First-principles data

WCrB8 (C2/m, #12), C_B center (site 2 of 4), 6.25% C doping | DFT-r2SCAN | mean density of states in a window of roughly ±0.4 eV centred on E_F 0.135 states/eV per atom
PtPdSi2 (Pmn2_1, #31) | SCAN | mean density of states in a window of roughly ±0.4 eV centred on E_F 0.265 states/eV per atom